First-principles data

KBaCa₃Co₈GaGe₇ (I4mm) by r²SCAN+rVV10 → density 5.61 g/cm³, energy above competing phases 77 meV/atom, cohesive energy 4.18 eV/atom, states at Fermi level 0.40 per eV per atom
Lu₁₅Co₁₆Ni₁₇ (F4̄3m) by r2SCAN → formation energy -0.30 eV/atom